polar orthorhombic (Pca21) ZrO2 ((111) film at +1% biaxial strain, uniform polarization reversal with the polar and spacer layers swapping roles) was studied in LDA (remark: not checked against measurements), where its switching barrier equals 36.2 meV per formula unit and its spontaneous polarization (half the charge switched along c) equals 54.1 μC/cm².